The hydrogen interstitial ($\mathrm{H_{i}}$) in alpha-quartz silicon dioxide [P3$_{2}$21] (charge +1, atom: O with 1 H at 1.00 Å and 2 Si at 1.75 to 1.76 Å, 1.0 Å from the defect) was studied in r²SCAN ΔSCF (remark: such values missed their lab check), where its core-level O 1s binding-energy shift (relative to the perfect crystal) equals 3.80 eV, its initial-state part of the O 1s shift (relative to the perfect crystal) equals 3.71 eV and its final-state (screening) part of the O 1s shift (relative to the perfect crystal) equals 0.09 eV. Within r²SCAN+rVV10, an N atom (bonded to N) of intact adsorbed N2O on pristine (0001) facet of α-phase Al$_{2}$O$_{3}$ (surface coverage 0.73 nm⁻²) is found to have a bond length N-N of 1.11 Å and a height above the adsorbate-free surface's top heavy atom of 2.8 Å.